DFT results

Crystal	Case	Method	Total carbon spin population [electrons]	Total hydrogen spin population [electrons]	Total silicon spin population [electrons]
4H-CSi	C<sub>i</sub>-H<sub>i</sub> pair, 4H, q = 0, S = 1/2, approx. Cs point group	PBEsol on HSE06 geometries	0.78	0.01	0.21